{"formula": "a-MoO3 surface (4.1 OH nm⁻²) representing the native oxide of molybdenum", "case": "reaction O-[C4H12NSi]* + HfCl4 → O-HfCl3* + [C4H12NSi]Cl at a full inhibitor layer of bis(dimethylamino)dimethylsilane (bound by SiMe2(NMe2)2 + H* → SiC4H12N* + C2H7N; 2.0 per nm²), A = 1.46 nm², P = 10 Pa", "xc": "transition-state theory on HSE06-D3(BJ)//r2SCAN+rVV10", "remark": "not checked against measurements; an unconfirmed saddle; one patch of a glass that a learned potential made; with estimated vibrations", "log10 of the site-normalised net rate (s⁻¹) at 150 °C, parallel reactions not considered": -3.5, "log10 of the site-normalised net rate (s⁻¹) at 250 °C, parallel reactions not considered": -3.0, "log10 of the site-normalised net rate (s⁻¹) at 350 °C, parallel reactions not considered": -2.6}
{"formula": "Si0.5Ge0.5(100) terminated with OH on the Si atom and H on the Ge atom of every dimer, on alternate sides of the row", "case": "reaction O-H* + HfCl4 → O-HfCl3* + HCl, simulation cell cross-section 1.22 nm²", "xc": "r2SCAN+rVV10", "remark": "this method missed its lab check on barriers; one random arrangement of the alloy", "energy barrier with respect to the adsorbed state [eV]": 0.74, "apparent activation energy relative to the separated reactants [eV]": -0.47}
{"formula": "clean RuO2(110) surface", "case": "reaction HfCl4 → HfCl3* + Cl* at a full inhibitor layer of aniline (bound by aniline → C6H6N* + H*; 1.7 per nm²), A = 1.18 nm², P = 10 Pa", "xc": "transition-state theory on optB88-vdW//r2SCAN+rVV10", "remark": "not checked against measurements; an unconfirmed saddle; its electronic state is in doubt; r2SCAN+rVV10's magnetism here may be an artefact; the inhibitors move aside, over an unknown barrier; the product can fall back, so it assumes a further step that takes 1 s; with estimated vibrations", "log10 of the site-normalised net rate (s⁻¹) at 150 °C, parallel reactions not considered": 2.0, "log10 of the site-normalised net rate (s⁻¹) at 250 °C, parallel reactions not considered": 1.6, "log10 of the site-normalised net rate (s⁻¹) at 350 °C, parallel reactions not considered": 1.4}
{"formula": "Si-H-terminated α-cristobalite SiO2(101) (4.9 groups/nm²)", "case": "reaction Si-H* + Ru(PhEt)(Et-chd) → Si-Ru(Et-chd)(PhEt·H)* (Ru(PhEt)(Et-chd) = (1-ethyl-1,4-cyclohexadiene)(ethylbenzene)ruthenium), simulation cell cross-section 1.63 nm²", "xc": "rev-vdW-DF2//r2SCAN+rVV10", "remark": "r2SCAN+rVV10 missed its lab check on barriers; a lower path may exist", "energy barrier with respect to the adsorbed state [eV]": 1.54, "apparent activation energy relative to the separated reactants [eV]": 0.94, "max ΔE‡ from a minimum on the path [eV]": 1.57}